Computed values

formula & space group & case & method & Bader atomic charge of manganese in the transition-state configuration [e] & m_Mn at the TS [Bohr magnetons] & V_rel (saddle point) [Å³] & nearest manganese-niobium distance at the transition state [Å] \\
\hline
trigonal Nb2N & P-31m, #162 & Mn diffusing interstitially & r²SCAN & -0.72 & 0 & 12.3 & 2.04 \\